Crystal & Symmetry & Case & Method & 3rd-order/2nd-order force ratio in percent for thermal displacements with classical statistics & Percent 4-phonon contribution to τ⁻¹ of heat-carrying phonons & Percentage contribution of tunneling to thermal conductivity \\
\hline
Sr3Ga2Sb4 & No. 15 & at 300 K & r2SCAN+rVV10 & 21 & 10 & 13 \\
Mg2ZnSeS2 & No. 36 & at 300 K & r2SCAN meta-GGA & 21 & 9 & 1 \\
delta′-Ti2N & I41/amd & at 300 K & r2SCAN meta-GGA & 12 & 2 & 1 \\
CoSbAsO6 & No. 163 & at 300 K & r2SCAN+U & 11 & 5 & 2 \\
YScO3 & No. 148 & at 300 K & r2SCAN meta-GGA & 14 & 3 & 4 \\
Ag2Mg2TeO6 & C2/m & at 600 K & r2SCAN meta-GGA & 22 & 18 & 7 \\
YMoB4 & No. 55 & at 300 K & r2SCAN meta-GGA & 12 & 2 & 1 \\
IrSiTe & No. 14 & at 600 K & r2SCAN meta-GGA & 17 & 5 & 1 \\